We ran HSE06 ΔSCF on r2SCAN geometries on a Cd<sub>Sn</sub> center in rutile tin dioxide (space group P4<sub>2</sub>/mnm, no. 136) (charge -2, atom: Sn with 6 O at 1.99 to 2.09 Å, 3.2 Å from the defect) (remark: such values missed their lab check, which had only other elements) and found that its Sn 3d core-electron binding energy shift (ΔCEBE) relative to the pristine lattice is -1.04 eV.